orthorhombic Ga2GeO5 [Pnnm, #58] by r2SCAN => r2SCAN electronic dielectric constant 3.28
monoclinic LiN3 [C2/m, #12] by r2SCAN => r2SCAN electronic dielectric constant 2.81
orthorhombic Mg2VN3 [Cmc21, #36] by r2SCAN => r2SCAN electronic dielectric constant 5.69
wurtzite-derived CdGeN2 by r2SCAN => r2SCAN electronic dielectric constant 6.10